Computed values

compound	symmetry	method	L*	color coordinate a*	b*	CIELAB chroma C*
Ag2MgAlSe4	I-4	r2SCAN+rVV10	42	2	-9	9
In5Bi6	Immm	r2SCAN+rVV10	89	1	-1	1
Al4InPt3Sr2	P-4m2	DFT (r2SCAN)	84	-2	7	8
Ba2Cu5Pd5	Pmmm	DFT (r2SCAN)	76	0.00	1	1
AlCa4P	P2/c	DFT (r2SCAN)	65	6	9	11
C2TaTi3	R-3m	DFT (r2SCAN)	75	1	5	5
HfAu4In	C2/m	DFT (r2SCAN)	82	0.00	3	3
LaY2AlO	P4/mmm	DFT (r2SCAN)	81	2	3	3